MnCl2(10-14), reaction Mn(dmpe)* + 2 Cl* → Mn vacancy + MnCl2(dmpe)(g) (dmpe = 1,2-bis(dimethylphosphino)ethane) at a top Mn atom (originally bonded to 5 Cl), 1.58 nm² cell by r2SCAN+rVV10 (remark: not checked against measurements) → desorption energy of the etch product 2.97 eV
fluorinated rutile SnO$_2$(110) (9.3 F/nm²), reaction Sn(acnac)3* + F* → Sn vacancy + SnF(acnac)3(g) (acnac = 4-iminopent-2-en-2-olate) at a top Sn atom (originally bonded to 5 O and 1 F), surface area of 1.29 nm² per cell by r2SCAN+rVV10 (remark: not checked against measurements; a state may be metastable; crowded by its periodic images; sensitive to the slab's thickness) → desorption energy of the etch product 4.10 eV
CuCl(110), reaction Cu(N2H4)* + Cl* → Cu vacancy + CuCl(N2H4)(g) at a top Cu atom (originally bonded to 3 Cl), 1.60 nm² cell by r2SCAN+rVV10 (remark: not checked against measurements; the whole slab distorted, so it may not be the real surface) → desorption energy of the etch product 2.04 eV
NiF2(110), reaction Ni(HCOO)2* → Ni vacancy + Ni(HCOO)2(g) at a top Ni atom (originally bonded to 5 F), 1.20 nm² cell by rev-vdW-DF2//r2SCAN+rVV10 (remark: not checked against measurements; another spin state is close in energy) → desorption energy of the etch product 4.68 eV
HfF4(100), reaction Hf(en)* + 4 F* → Hf vacancy + HfF4(en)(g) (en = ethylenediamine) at a top Hf atom (originally bonded to 6 F), 1.52 nm² cell by RPBE//r2SCAN+rVV10 (remark: not checked against measurements) → desorption energy of the etch product 0.86 eV
CaO(100) at zero adsorbate coverage, reaction Ca(OCH3)2* + 2 H* (on O) → Ca vacancy holding 2 H + Ca(OCH3)2(g) at a top Ca atom (originally bonded to 5 O), surface area of 1.37 nm² per cell by r2SCAN+rVV10 (remark: not checked against measurements) → desorption energy of the etch product 4.27 eV
CrF3(01-12) at its fivefold site, reaction CrCl2* + F* → Cr vacancy + CrFCl2(g) at a top Cr atom (originally bonded to 5 F), 1.27 nm² cell by rev-vdW-DF2//r2SCAN+rVV10 (remark: not checked against measurements; a state may be metastable; includes a rearrangement of the surface; its electronic state is in doubt) → desorption energy of the etch product 4.62 eV
InF$_3$ surface with (01-12) orientation, reaction In(PEt3)* + 3 F* → In vacancy + InF3(PEt3)(g) at a top In atom (originally bonded to 6 F), surface area of 1.17 nm² per cell by ωB97M-V//r2SCAN+rVV10 (remark: not checked against measurements) → desorption energy of the etch product 4.64 eV
MgF$_2$ surface with (110) orientation, reaction Mg(CF3COO)* + F* → Mg vacancy + MgF(CF3COO)(g) at a top Mg atom (originally bonded to 5 F), surface area of 1.58 nm² per cell by rev-vdW-DF2//r2SCAN+rVV10 (remark: not checked against measurements) → desorption energy of the etch product 5.40 eV
amorphous AlF$_3$ (a-AlF$_3$), reaction Al(NH3)* + 3 F* → Al vacancy + AlF3(NH3)(g) at a top Al atom (originally bonded to 5 F), surface area of 1.39 nm² per cell by r2SCAN+rVV10 (remark: not checked against measurements; a state may be metastable; one site of one small amorphous model) → desorption energy of the etch product 3.85 eV
CdF$_2$ surface with (111) orientation, reaction Cd(Me2amd)2* → Cd vacancy + Cd(Me2amd)2(g) (Me2amd = N,N'-dimethylacetamidinate) at a top Cd atom (originally bonded to 7 F), surface area of 1.50 nm² per cell by r2SCAN+rVV10 (remark: not checked against measurements; a state may be metastable) → desorption energy of the etch product 4.35 eV
δ-ZnCl2(100), reaction Zn(SMe2)2* + 2 Cl* → Zn vacancy + ZnCl2(SMe2)2(g) at a top Zn atom (originally bonded to 4 Cl), 1.82 nm² cell by HSE06-D3(BJ)//r2SCAN+rVV10 (remark: not checked against measurements; a state may be metastable) → desorption energy of the etch product 2.02 eV
GaF3(01-12) with one added GaF3 unit, reaction Ga(NH3)2* + 3 F* → GaF3(NH3)2(g) at the added Ga atom (originally bonded to 6 F), 2.01 nm² cell by ωB97M-V//r2SCAN+rVV10 (remark: not checked against measurements; a state may be metastable) → desorption energy of the etch product 3.63 eV
β-ZrF4(100) with one added ZrF4 unit, reaction Zr(OH)3* + F* → ZrF(OH)3(g) at the added Zr atom (originally bonded to 6 F), 1.54 nm² cell by HSE06-D3(BJ)//r2SCAN+rVV10 (remark: not checked against measurements) → desorption energy of the etch product 2.46 eV
HfF$_4$ surface with (-111) orientation, reaction Hf(CH3)4* → Hf vacancy + Hf(CH3)4(g) at a top Hf atom (originally bonded to 6 F), surface area of 1.78 nm² per cell by ωB97M-V//r2SCAN+rVV10 (remark: not checked against measurements) → desorption energy of the etch product 1.56 eV
SnF$_4$ surface with (001) orientation, reaction Sn(SCH3)* + 3 F* → Sn vacancy + SnF3(SCH3)(g) at a top Sn atom (originally bonded to 6 F), surface area of 1.65 nm² per cell by ωB97M-V//r2SCAN+rVV10 (remark: not checked against measurements) → desorption energy of the etch product 4.44 eV